DFT results

Formula, Space group, Functional, Mixing energy relative to Hf4RhZn and Hf4CoZn in the P4/mmm structure [meV/atom], Voigt-Reuss-Hill Poisson ratio ν_VRH, vL (polycrystal) [km s⁻¹], Aggregate shear-wave velocity VS [km s⁻¹], Debye temperature from elastic constants [K]
tetragonal Hf8CoRhZn2, No. 139, DFT (PBEsol), 6.715, 0.308, 4.041, 2.130, 268.9